Computed values

[WC] Sc₃AlN₄ (space group #215): E_mix (ref. AlN and ScN, both F-43m) = 65.77 meV atom⁻¹
[PET-OMat-S (machine-learned potential)] ScAlN2 (space group P-4m2): E_mix (ref. AlN and ScN, both F-43m) = 103.5 meV atom⁻¹